With r2SCAN meta-GGA, we obtain for In_Ag (4-fold site) in Ba2Ag3GaSn4 (P-4m2) (substitution level 1/12) a DOS near EF (about ±0.4 eV) of 0.360 states/eV per atom.

Calculations on FePd7 (Fm-3m) with HSE06 hybrid DFT yield a DOS near EF (about ±0.4 eV) of 0.526 states/eV per atom, a spin polarization around the Fermi energy of -66.59 % and a largest atomic spin magnetic moment of 3.852 μB.

Calculations on a neutral Ca-on-Sn antisite in Ba4CaSn3O12 (Im-3m) (40-atom cell) with DFT (PBEsol) yield a DOS near EF (about ±0.4 eV) of 0.821 states/eV per atom.

Calculations on SrIrZnO5 (C2/c) with HSE06 hybrid DFT yield a DOS near EF (about ±0.4 eV) of 0.006 states/eV per atom and a largest atomic spin magnetic moment of 1.369 μB.

Calculations on a neutral Sn vacancy (4-fold site) in Sr2Rh4ZnSn3 (P-4m2) (30-atom cell) with DFT (PBEsol) yield a DOS near EF (about ±0.4 eV) of 0.521 states/eV per atom.

Calculations on a neutral Ca-on-Pb antisite in CaPb3 (Pm-3m) (32-atom cell) with vdW-DF2 (remark: doubtful) yield a DOS near EF (about ±0.4 eV) of 0.537 states/eV per atom.

With vdW-DF3-opt2, we obtain for Mn_Ru in Ta2W2Ru (I4/mmm) (substitution level 1/5) a DOS near EF (about ±0.4 eV) of 0.672 states/eV per atom.

With DFT (PBEsol), we obtain for Bi5Se8 (F-43m) a DOS near EF (about ±0.4 eV) of 0.422 states/eV per atom, a Hill-averaged shear modulus GH of 4.46 GPa, a VRH-averaged elastic modulus E of 12.72 GPa, an elastic constant C11 of 36.13 GPa, an elastic constant C12 of 25.62 GPa and an elastic constant C44 of 3.99 GPa.

Calculations on S_Se (site 1 of 3) in Sc8As3Se4 (C2/m) (12.5% S substitution) with MVS yield a DOS near EF (about ±0.4 eV) of 0.452 states/eV per atom.

With DFT (PBEsol), we obtain for Ga_i^0 in Ti3GaC (Cmmm) (30-atom simulation cell) (remark: doubtful: the average over energy may be far from the value at the Fermi level itself, and can even change the other way) a DOS near EF (about ±0.4 eV) of 0.650 states/eV per atom.

Calculations on V4AuC2S (P-6m2) with HSE06 hybrid DFT yield a DOS near EF (about ±0.4 eV) of 0.476 states/eV per atom.

With optB88-vdW, we obtain for ordered YAs0.75Sb0.25 (Cmmm) a DOS near EF (about ±0.4 eV) of 0.131 states/eV per atom.